Calculated properties

* LiScAs2O7 (C2): r²SCAN electron effective mass 0.61 m_0